Relaxed structures from a DFT study of interstitial F near the interface of SiO2 on Si(001) (model 2)

They can include metastable forms and reference structures, such as a clean host or a free molecule. Learned potentials proposed many of the starting structures, and made any amorphous part.

A periodic cell (FH6O84Si167, net moment 1 μB), relaxed in r2SCAN:
258
Lattice="12.1738 0 0 0 12.1738 0 0.0833 -0.0539 29.9199" pbc="T T T"
H 12.132 8.189 0.05
Si 9.076 6.955 0.196
Si 7.042 10.757 0.537
O 7.861 7.943 0.647
Si 4.119 5.25 0.664
Si 0.945 0.419 0.818
O 8.61 5.584 0.921
O 3.87 6.801 1.05
H 3.538 1.235 1.109
Si 10.073 3.015 1.082
Si 11.172 7.76 1.082
O 2.053 11.428 1.133
Si 4.923 1.765 1.211
Si 0.037 4.1 1.211
Si 10.92 11.652 1.252
Si 7.327 8.847 1.929
O 2.994 9.103 1.876
Si 6.157 0.059 2.208
Si 8.743 4.595 2.221
Si 1.144 2.34 2.298
Si 4.746 3.76 2.366
Si 3.548 7.653 2.406
Si 2.521 10.567 2.445
Si 9.93 1.157 2.475
Si 12.063 6.071 2.454
Si 11.001 9.66 2.455
Si 6.749 4.273 3.527
Si 5.598 8.002 3.495
Si 7.939 0.665 3.63
Si 9.041 9.189 3.611
Si 4.362 11.498 3.607
Si 2.968 3.006 3.678
Si 1.804 6.676 3.695
Si 10.283 5.459 3.812
Si 0.644 10.223 3.818
Si 11.656 1.814 3.871
Si 6.139 6.128 4.886
Si 3.687 1.162 4.972
Si 7.317 2.479 4.985
Si 2.399 4.839 5.045
Si 9.647 7.35 5.034
Si 4.947 9.713 5.006
Si 8.5 10.994 5.008
Si 0.058 12.105 5.122
Si 10.979 3.656 5.152
Si 1.229 8.43 5.158
Si 5.497 1.827 6.346
Si 4.301 5.48 6.298
Si 1.904 0.558 6.414
Si 9.121 3.031 6.421
Si 7.867 6.701 6.395
Si 11.509 7.885 6.424
Si 3.111 9.09 6.393
Si 6.714 10.357 6.395
Si 10.344 11.538 6.395
Si 0.625 4.267 6.48
Si 6.107 0.007 7.732
Si 4.89 3.66 7.707
Si 3.688 7.269 7.737
Si 9.749 1.189 7.757
Si 1.256 2.393 7.766
Si 8.511 4.871 7.757
Si 12.149 6.086 7.809
Si 7.289 8.528 7.759
Si 10.944 9.725 7.772
Si 2.493 10.911 7.769
Si 7.934 0.572 9.107
Si 11.592 1.772 9.12
Si 3.075 3.039 9.104
Si 6.699 4.243 9.115
Si 10.329 5.455 9.15
Si 1.839 6.712 9.112
Si 5.476 7.91 9.121
Si 9.118 9.113 9.118
Si 0.626 10.328 9.106
Si 4.305 11.56 9.114
Si 2.443 4.873 10.449
Si 3.678 1.2 10.469
Si 7.302 2.381 10.453
Si 10.955 3.596 10.466
Si 6.111 6.093 10.465
Si 9.735 7.31 10.485
Si 1.227 8.531 10.498
Si 4.89 9.744 10.487
Si 8.54 10.933 10.492
Si 12.2 12.123 10.51
Si 5.497 1.769 11.842
Si 9.126 2.948 11.808
Si 0.607 4.258 11.797
Si 4.281 5.475 11.797
Si 7.922 6.716 11.845
Si 3.048 9.187 11.846
Si 1.871 0.577 11.854
Si 11.55 7.929 11.854
Si 6.718 10.339 11.851
Si 10.374 11.48 11.881
Si 1.255 2.442 13.135
Si 4.904 3.632 13.135
Si 8.501 4.81 13.086
Si 3.68 7.332 13.111
Si 9.72 1.122 13.205
Si 12.108 6.071 13.151
Si 7.378 8.567 13.238
Si 6.048 12.11 13.25
Si 10.99 9.693 13.343
Si 2.455 10.958 13.317
Si 11.602 1.794 14.444
Si 1.801 6.753 14.378
Si 3.103 3.025 14.483
Si 6.723 4.237 14.493
Si 10.255 5.403 14.482
Si 5.502 7.945 14.483
Si 7.882 0.488 14.588
Si 0.635 10.368 14.739
Si 4.282 11.499 14.739
Si 9.165 9.11 14.76
Si 2.557 4.977 15.649
Si 7.396 2.422 15.82
Si 10.946 3.573 15.797
Si 6.259 6.154 15.774
Si 9.299 7.017 15.929
Si 1.371 8.45 15.919
Si 12.18 0.144 15.993
Si 3.688 1.278 15.962
Si 4.905 9.573 16.096
Si 8.522 10.963 16.158
O 7.745 6.603 16.418
Si 0.624 4.49 16.878
Si 4.194 6.027 17.026
Si 10.137 0.258 17.212
Si 5.584 1.996 17.199
Si 9.316 2.525 17.192
Si 1.805 0.924 17.33
Si 3.292 8.251 17.297
O 12.201 5.948 17.408
Si 6.766 9.979 17.53
Si 10.748 6.579 17.753
O 5.31 3.347 18.064
H 2.174 11.985 18.242
O 6.093 0.902 18.284
Si 1.449 3.024 18.473
F 9.968 5.508 18.639
O 8.97 3.081 18.705
Si 4.257 4.403 18.695
O 11.113 7.816 18.711
O 3.059 8.574 18.895
O 2.878 3.606 19.025
Si 6.069 11.636 19.005
O 10.122 10.174 19.05
Si 7.134 8.482 19.431
Si 10.595 11.687 19.367
O 6.246 7.103 19.468
O 4.585 11.429 19.632
O 0.435 2.951 19.736
Si 10.206 8.712 19.688
O 8.7 8.123 19.765
O 12.154 11.771 19.851
O 4.851 4.938 20.101
O 7.161 11.644 20.207
Si 8.86 3.114 20.319
Si 2.973 8.377 20.502
O 9.72 0.023 20.637
Si 5.372 6.367 20.643
H 6.61 9.261 20.576
O 2.399 0.089 20.838
O 7.912 1.898 20.802
O 1.463 7.986 20.933
O 10.319 2.898 20.974
O 8.196 4.45 20.961
O 4.077 7.287 20.997
Si 3.716 11.317 20.986
Si 8.193 0.338 21.09
O 11.022 8.827 21.068
Si 0.817 0.001 21.192
Si 11.908 2.8 21.176
O 3.291 9.782 21.216
O 0.231 1.386 21.78
O 11.722 6.475 21.812
Si 0.066 8.001 21.753
O 6.317 6.022 21.919
O 0.153 3.943 22.219
O 4.628 11.743 22.243
Si 7.324 4.797 22.295
O 0.69 11.046 22.317
H 8.029 0.017 22.509
O 6.525 3.466 22.768
Si 12.021 5.351 22.923
O 0.208 8.689 23.222
O 8.257 5.227 23.556
Si 0.086 10.268 23.581
O 1.161 5.827 23.714
Si 4.631 0.029 23.787
O 4.963 1.6 23.786
O 10.733 10.775 23.785
O 10.821 5.323 23.987
Si 6.11 2.671 24.113
O 3.17 11.923 24.421
Si 9.436 4.805 24.59
O 9.575 3.192 24.717
O 5.742 11.428 24.652
O 7.352 1.878 24.806
O 8.232 10.638 24.782
O 6.328 8.896 24.948
O 0.97 10.569 24.909
O 3.246 5.226 25.007
O 5.617 6.363 24.964
Si 9.748 11.113 25.024
O 5.506 3.753 25.138
O 9.676 0.555 25.223
Si 1.662 5.419 25.18
Si 8.851 1.936 25.428
Si 6.75 10.4 25.358
Si 4.747 5.112 25.516
Si 2.412 11.012 25.511
O 0.977 3.992 25.587
Si 6.058 7.618 25.881
O 3.317 9.726 25.891
O 9.206 5.475 26.05
O 1.299 6.628 26.201
O 10.34 10.203 26.22
O 2.928 2.491 26.526
Si 1.389 2.928 26.748
O 7.394 7.268 26.72
O 0.47 1.569 26.811
O 4.869 7.925 26.931
O 2.196 11.793 26.908
O 8.78 2.249 27.011
O 6.696 10.535 26.991
O 4.723 5.186 27.133
H 3.633 2.647 27.164
Si 8.287 6.036 27.259
Si 3.743 9.013 27.291
O 12.038 8.514 27.493
Si 1.11 7.441 27.591
Si 11.155 9.89 27.568
Si 0.926 0.253 27.676
O 7.308 4.829 27.743
O 2.442 8.307 27.938
O 12.041 11.22 27.854
O 5.44 2.929 28.075
O 1.155 3.711 28.126
Si 5.777 4.523 28.15
O 5.526 0.304 28.256
O 4.432 10.069 28.322
Si 5.85 10.876 28.36
O 9.293 0.163 28.483
Si 8.888 1.733 28.523
O 9.166 6.591 28.509
O 0.937 6.29 28.737
O 10.025 9.801 28.752
Si 5.877 1.686 29.034
O 1.281 0.773 29.172
O 7.471 1.837 29.289
Si 1.326 4.794 29.291
O 9.894 2.655 29.39
O 5.511 5.128 29.616
Si 9.406 11.106 29.573
O 2.897 4.718 29.745

A periodic cell (FH6O84Si167, charge +1), relaxed in r2SCAN:
258
Lattice="12.1738 0 0 0 12.1738 0 0.0833 -0.0539 29.9199" pbc="T T T"
H 12.107 8.184 0.056
Si 9.051 6.957 0.21
Si 7.017 10.754 0.539
Si 4.085 5.25 0.663
O 7.834 7.942 0.662
Si 0.919 0.415 0.812
O 8.581 5.584 0.929
H 3.509 1.236 1.114
Si 10.04 3.015 1.083
O 3.83 6.799 1.055
Si 11.146 7.763 1.09
O 2.026 11.428 1.141
Si 4.895 1.764 1.214
Si 0.002 4.103 1.218
Si 10.894 11.651 1.256
Si 7.296 8.85 1.937
O 2.961 9.105 1.886
Si 6.128 0.059 2.209
Si 8.711 4.596 2.227
Si 1.112 2.341 2.294
Si 4.716 3.763 2.366
Si 3.514 7.654 2.409
Si 9.898 1.157 2.476
Si 12.031 6.074 2.461
Si 10.973 9.663 2.463
Si 2.492 10.571 2.453
Si 6.715 4.282 3.531
Si 5.564 8.008 3.499
Si 7.906 0.672 3.631
Si 9.009 9.199 3.617
Si 4.332 11.505 3.611
Si 2.934 3.012 3.674
Si 1.77 6.683 3.702
Si 10.248 5.466 3.817
Si 0.612 10.233 3.826
Si 11.622 1.821 3.87
Si 6.105 6.137 4.891
Si 3.652 1.172 4.971
Si 7.282 2.488 4.987
Si 2.366 4.845 5.046
Si 9.612 7.36 5.039
Si 4.912 9.721 5.009
Si 8.465 11.005 5.012
Si 0.02 12.116 5.127
Si 10.944 3.663 5.153
Si 1.194 8.438 5.164
Si 5.459 1.841 6.347
Si 4.265 5.492 6.3
Si 1.867 0.575 6.413
Si 9.083 3.046 6.423
Si 7.83 6.717 6.401
Si 11.471 7.901 6.427
Si 3.075 9.104 6.396
Si 6.676 10.37 6.398
Si 10.303 11.557 6.4
Si 0.588 4.281 6.479
Si 6.066 0.021 7.734
Si 4.852 3.675 7.709
Si 3.651 7.283 7.738
Si 9.707 1.209 7.765
Si 1.218 2.41 7.766
Si 8.471 4.886 7.761
Si 12.112 6.101 7.809
Si 7.252 8.546 7.765
Si 10.903 9.744 7.773
Si 2.453 10.929 7.765
Si 7.886 0.597 9.114
Si 11.553 1.797 9.121
Si 3.034 3.059 9.104
Si 6.657 4.261 9.121
Si 10.29 5.476 9.149
Si 1.799 6.733 9.11
Si 5.436 7.928 9.123
Si 9.079 9.142 9.125
Si 0.583 10.358 9.101
Si 4.26 11.581 9.111
Si 2.401 4.895 10.448
Si 3.633 1.221 10.469
Si 7.246 2.402 10.466
Si 10.914 3.621 10.467
Si 6.061 6.109 10.471
Si 9.692 7.332 10.481
Si 1.183 8.561 10.484
Si 4.843 9.765 10.481
Si 8.507 10.967 10.501
Si 12.167 12.152 10.513
Si 9.084 2.962 11.805
Si 0.567 4.285 11.799
Si 4.23 5.496 11.808
Si 7.88 6.734 11.84
Si 11.505 7.967 11.84
Si 2.995 9.218 11.834
Si 6.67 10.379 11.838
Si 1.833 0.612 11.864
Si 5.432 1.797 11.858
Si 10.345 11.531 11.892
Si 1.219 2.481 13.149
Si 8.434 4.813 13.076
Si 12.072 6.114 13.134
Si 3.61 7.362 13.101
Si 9.706 1.173 13.235
Si 4.819 3.654 13.165
Si 7.311 8.596 13.212
Si 10.966 9.734 13.332
Si 2.434 10.993 13.312
Si 6.015 12.141 13.255
Si 10.225 5.398 14.442
Si 1.75 6.78 14.392
Si 11.585 1.877 14.49
Si 3.017 3.079 14.549
Si 6.662 4.225 14.493
Si 5.427 7.98 14.454
Si 7.854 0.528 14.587
Si 9.097 9.22 14.717
Si 0.614 10.429 14.725
Si 4.259 11.528 14.746
Si 9.077 7.05 15.636
Si 6.12 6.153 15.707
Si 7.374 2.435 15.846
Si 2.431 5.035 15.751
Si 10.941 3.67 15.872
Si 1.318 8.505 15.939
Si 12.147 0.189 16.008
Si 3.65 1.301 15.974
Si 4.895 9.595 16.104
Si 8.47 11.02 16.174
O 7.636 6.645 16.292
O 12.127 8.106 16.827
Si 0.579 4.489 17.127
Si 4.14 6.048 17.051
Si 10.103 0.282 17.238
Si 5.559 1.988 17.207
Si 9.312 2.593 17.201
F 9.942 6.815 17.193
Si 3.284 8.287 17.316
Si 1.804 0.861 17.363
Si 6.756 9.981 17.549
O 5.368 3.381 18.032
Si 11.469 7.189 17.956
O 12.179 5.766 18.091
H 2.174 11.87 18.208
O 5.983 0.875 18.307
Si 1.51 2.915 18.561
O 9.092 3.332 18.669
Si 4.295 4.397 18.691
O 10.438 9.972 18.841
O 2.996 8.554 18.92
O 2.953 3.543 19.012
Si 5.984 11.607 19.027
Si 10.615 11.532 19.303
Si 7.266 8.43 19.392
O 6.346 7.075 19.459
Si 10.389 8.517 19.533
O 8.851 8.013 19.571
O 4.496 11.337 19.616
O 12.135 11.771 19.84
O 0.609 2.853 19.9
O 4.902 4.93 20.087
Si 8.944 3.095 20.271
O 7.003 11.629 20.285
O 8.018 1.806 20.528
Si 3.007 8.323 20.532
O 9.618 11.845 20.544
Si 5.458 6.344 20.632
H 6.898 9.199 20.599
O 2.361 0.034 20.863
O 10.386 2.758 20.901
O 11.151 8.655 20.933
Si 8.182 0.274 21.014
O 8.3 4.379 21.018
O 4.183 7.292 20.971
O 1.537 7.819 20.989
Si 3.677 11.264 21.007
Si 0.783 12.087 21.213
Si 11.947 2.687 21.263
O 3.256 9.729 21.263
O 11.738 6.343 21.809
Si 0.118 7.859 21.773
O 0.191 1.257 21.884
O 6.393 5.966 21.901
O 4.609 11.716 22.234
O 0.092 3.816 22.347
Si 7.373 4.731 22.317
O 0.643 10.888 22.257
H 8.074 0.146 22.467
O 6.571 3.383 22.736
Si 12.01 5.266 22.98
O 0.154 8.583 23.222
O 8.255 5.174 23.602
Si 12.231 10.173 23.569
O 1.163 5.776 23.722
Si 4.615 0 23.784
O 4.961 1.569 23.78
O 10.715 10.705 23.779
O 10.812 5.318 24.04
Si 6.124 2.625 24.102
O 3.148 11.89 24.404
Si 9.437 4.765 24.64
O 5.723 11.396 24.645
O 9.591 3.152 24.732
O 7.361 1.833 24.799
O 8.214 10.625 24.772
O 5.601 6.351 24.945
O 0.968 10.497 24.868
O 3.249 5.176 25.002
O 6.324 8.873 24.954
Si 9.737 11.072 25.023
O 5.531 3.74 25.096
O 9.689 0.516 25.219
Si 1.67 5.387 25.196
Si 8.858 1.893 25.433
Si 6.737 10.38 25.36
Si 4.756 5.085 25.498
Si 2.393 10.971 25.493
O 0.972 3.97 25.605
Si 6.046 7.592 25.88
O 3.309 9.696 25.882
O 9.203 5.428 26.096
O 1.312 6.609 26.2
O 10.319 10.16 26.219
O 2.91 2.457 26.564
O 7.379 7.228 26.716
O 0.447 1.546 26.809
Si 1.37 2.902 26.768
O 4.858 7.901 26.932
O 2.155 11.755 26.881
O 8.765 2.214 27.011
O 6.684 10.527 26.99
O 4.735 5.161 27.113
H 3.616 2.646 27.191
Si 8.274 6.012 27.287
Si 3.732 8.99 27.288
O 12.024 8.491 27.49
Si 1.1 7.423 27.59
Si 11.133 9.862 27.572
Si 0.901 0.225 27.667
O 7.303 4.804 27.783
O 12.011 11.198 27.849
O 2.429 8.291 27.939
O 5.42 2.917 28.083
O 1.118 3.687 28.143
Si 5.764 4.508 28.16
O 5.497 0.292 28.257
O 4.417 10.051 28.315
Si 5.831 10.866 28.358
O 9.278 0.145 28.488
Si 8.867 1.713 28.529
O 9.147 6.596 28.524
O 0.911 6.275 28.733
O 10.005 9.78 28.759
Si 5.854 1.67 29.037
O 1.264 0.745 29.162
O 7.448 1.812 29.291
Si 1.295 4.781 29.296
O 9.865 2.646 29.393
O 5.474 5.131 29.614
Si 9.386 11.088 29.577
O 2.867 4.708 29.745

A periodic cell (FH6O84Si167, net moment 1 μB), relaxed in r2SCAN:
258
Lattice="12.1738 0 0 0 12.1738 0 0.0833 -0.0539 29.9199" pbc="T T T"
H 12.122 8.181 0.048
Si 9.06 6.945 0.191
Si 7.028 10.748 0.538
O 7.847 7.933 0.646
Si 4.105 5.249 0.665
Si 0.927 0.416 0.83
O 8.6 5.575 0.92
O 3.879 6.804 1.049
H 3.514 1.229 1.127
Si 10.058 3.009 1.089
Si 11.159 7.752 1.076
O 2.04 11.425 1.131
Si 4.9 1.758 1.215
Si 0.022 4.09 1.208
Si 10.907 11.644 1.258
Si 7.317 8.838 1.929
O 2.988 9.102 1.871
Si 6.143 0.054 2.204
Si 8.732 4.59 2.224
Si 1.131 2.338 2.303
Si 4.735 3.758 2.364
Si 12.053 6.064 2.449
Si 3.544 7.654 2.403
Si 2.511 10.564 2.442
Si 9.921 1.149 2.479
Si 10.99 9.649 2.454
Si 6.738 4.269 3.524
Si 5.591 8.002 3.497
Si 7.929 0.656 3.623
Si 9.031 9.179 3.61
Si 4.351 11.496 3.604
Si 2.958 3.005 3.677
Si 1.798 6.674 3.688
Si 10.274 5.452 3.81
Si 0.635 10.217 3.815
Si 11.645 1.809 3.876
Si 6.133 6.124 4.883
Si 3.679 1.162 4.967
Si 7.313 2.471 4.975
Si 2.396 4.841 5.041
Si 9.64 7.342 5.033
Si 4.943 9.717 5.006
Si 8.489 10.986 5.003
Si 0.052 12.098 5.122
Si 10.969 3.651 5.153
Si 1.225 8.425 5.156
Si 5.498 1.82 6.332
Si 4.301 5.474 6.295
Si 1.9 0.555 6.41
Si 9.109 3.024 6.418
Si 7.859 6.696 6.394
Si 11.503 7.878 6.418
Si 3.111 9.087 6.388
Si 6.707 10.36 6.401
Si 10.332 11.529 6.386
Si 0.62 4.268 6.47
Si 6.102 0.015 7.739
Si 9.732 1.176 7.749
Si 4.907 3.649 7.693
Si 3.692 7.266 7.731
Si 1.253 2.397 7.753
Si 8.501 4.864 7.756
Si 12.144 6.08 7.806
Si 7.28 8.524 7.755
Si 10.936 9.719 7.761
Si 2.501 10.911 7.764
Si 7.92 0.588 9.124
Si 11.576 1.776 9.089
Si 3.098 3.013 9.072
Si 6.698 4.24 9.128
Si 10.318 5.453 9.143
Si 1.844 6.702 9.095
Si 5.476 7.9 9.127
Si 9.106 9.119 9.108
Si 0.626 10.327 9.079
Si 4.312 11.548 9.125
Si 2.49 4.847 10.395
Si 3.676 1.189 10.475
Si 7.31 2.401 10.495
Si 10.931 3.584 10.451
Si 6.109 6.087 10.482
Si 9.717 7.314 10.467
Si 1.23 8.53 10.465
Si 4.901 9.728 10.503
Si 8.512 10.933 10.488
Si 12.201 12.134 10.465
Si 0.659 4.185 11.683
Si 1.857 0.546 11.843
Si 4.279 5.46 11.808
Si 11.545 7.937 11.797
Si 3.043 9.167 11.834
Si 10.361 11.54 11.813
Si 5.492 1.759 11.858
Si 9.123 3.009 11.879
Si 7.921 6.731 11.862
Si 6.729 10.3 11.896
Si 12.197 6.01 12.953
Si 1.252 2.416 13.111
Si 3.692 7.327 13.118
Si 9.725 1.141 13.215
Si 4.92 3.629 13.16
Si 8.533 4.91 13.188
Si 10.973 9.764 13.227
Si 7.4 8.528 13.323
Si 2.436 10.927 13.308
Si 6.036 12.084 13.255
Si 1.769 6.725 14.297
Si 10.463 5.461 14.411
Si 11.607 1.818 14.469
Si 3.089 2.984 14.473
Si 5.485 7.917 14.545
Si 7.874 0.476 14.577
Si 6.721 4.282 14.555
Si 9.259 9.158 14.746
Si 0.58 10.337 14.674
Si 4.256 11.46 14.732
Si 2.381 4.905 15.591
Si 10.573 7.415 15.732
Si 7.364 2.406 15.802
Si 10.92 3.612 15.824
Si 0.856 8.271 15.835
Si 5.912 6.065 15.86
Si 12.143 0.102 15.97
Si 3.656 1.227 15.959
Si 4.73 9.51 16.118
Si 8.479 10.947 16.163
Si 0.627 4.325 16.976
Si 3.88 5.958 17.025
Si 10.1 0.249 17.215
Si 5.554 1.976 17.176
Si 9.271 2.528 17.172
O 10.027 6.768 17.17
Si 1.804 0.741 17.338
Si 2.931 8.176 17.262
Si 6.668 9.931 17.521
O 0.229 5.68 17.873
O 5.28 3.357 17.997
H 2.188 11.73 18.149
O 6.082 0.896 18.269
Si 11.018 6.318 18.366
Si 1.482 2.804 18.492
O 8.93 3.12 18.673
Si 4.181 4.339 18.675
O 2.795 8.503 18.87
O 10.407 10.07 18.944
Si 6.016 11.625 18.982
O 2.891 3.425 19.065
O 11.339 7.647 19.183
F 10.278 5.299 19.31
Si 10.631 11.632 19.34
Si 7.172 8.476 19.444
O 6.312 7.076 19.482
O 4.527 11.469 19.608
O 0.42 2.833 19.72
O 8.768 8.201 19.757
Si 10.303 8.72 19.804
O 12.153 11.846 19.89
O 4.818 4.935 20.035
O 7.089 11.594 20.198
Si 8.837 3.072 20.291
Si 2.885 8.353 20.487
Si 5.355 6.35 20.597
H 6.649 9.229 20.604
O 9.659 12.006 20.586
O 7.912 1.821 20.72
O 2.383 0.119 20.874
O 10.289 2.791 20.935
O 4.056 7.292 20.898
Si 8.165 0.264 21.049
O 8.167 4.388 20.966
Si 3.681 11.316 20.972
O 1.426 7.981 21.073
O 3.251 9.778 21.132
Si 0.805 0.036 21.247
Si 11.877 2.779 21.159
O 10.981 8.98 21.247
O 0.228 1.416 21.861
O 6.258 5.964 21.897
O 11.601 6.569 21.908
Si 12.191 8.069 21.872
O 0.075 4.017 22.105
O 4.599 11.679 22.245
Si 7.287 4.759 22.286
O 0.687 11.066 22.36
H 8.01 -0.011 22.478
O 6.516 3.416 22.768
Si 11.956 5.369 22.916
O 0.207 8.732 23.346
O 8.218 5.221 23.538
Si 0.066 10.322 23.64
O 1.117 5.802 23.696
Si 4.606 -0.002 23.779
O 4.93 1.57 23.754
O 10.711 10.829 23.808
O 10.788 5.264 24.006
Si 6.066 2.64 24.112
O 3.151 11.918 24.433
Si 9.381 4.787 24.587
O 9.492 3.174 24.718
O 5.718 11.409 24.652
O 7.284 1.846 24.844
O 8.207 10.618 24.785
O 6.298 8.877 24.946
O 3.208 5.239 24.996
O 5.594 6.34 24.965
O 0.928 10.65 24.975
Si 9.712 11.117 25.046
O 5.446 3.734 25.113
Si 1.621 5.414 25.167
O 9.618 0.551 25.268
Si 6.724 10.38 25.359
Si 8.785 1.926 25.454
Si 4.706 5.097 25.508
Si 2.396 11.038 25.547
O 0.944 3.986 25.583
Si 6.024 7.6 25.88
O 3.276 9.729 25.909
O 9.158 5.471 26.041
O 1.256 6.624 26.186
O 10.313 10.198 26.23
O 2.916 2.512 26.47
Si 1.375 2.922 26.734
O 7.354 7.262 26.733
O 0.456 1.563 26.814
O 4.825 7.907 26.918
O 2.212 11.82 26.949
O 8.731 2.258 27.033
O 6.669 10.516 26.991
H 3.608 2.573 27.136
O 4.688 5.16 27.126
Si 8.251 6.027 27.259
Si 3.71 8.998 27.297
O 12.011 8.506 27.491
Si 1.077 7.427 27.582
Si 11.139 9.887 27.571
Si 0.912 0.255 27.69
O 7.275 4.815 27.737
O 2.411 8.287 27.941
O 12.037 11.21 27.853
O 5.421 2.905 28.069
O 1.17 3.694 28.124
Si 5.745 4.502 28.141
O 5.501 0.284 28.261
O 4.412 10.042 28.333
Si 5.828 10.856 28.364
O 9.28 0.163 28.489
Si 8.859 1.729 28.538
O 9.139 6.578 28.504
O 0.901 6.27 28.722
O 10.014 9.8 28.76
Si 5.852 1.668 29.038
O 1.248 0.783 29.187
O 7.444 1.814 29.31
Si 1.307 4.783 29.286
O 9.865 2.655 29.399
O 5.486 5.111 29.607
Si 9.392 11.104 29.578
O 2.872 4.731 29.759
